formula & space group & method & remark & magnetic moment [Bohr magnetons per atom] \\
\hline
Bi4Cu4O32SW7 & P1, #1 & r2SCAN & the magnetic order is undecided & 0.04 \\
BiLa3Rh & Pnma, #62 & r2SCAN+rVV10 & - & 0.00 \\